DFT results

Formula  Space group  Method  Result
Ti2PoO6  Pnma  r2SCANh  volume 11 Å³ per atom
orthorhombic LaMg3Sb3  Pnma  HSEsol  net magnetic moment 0.0 μB per atom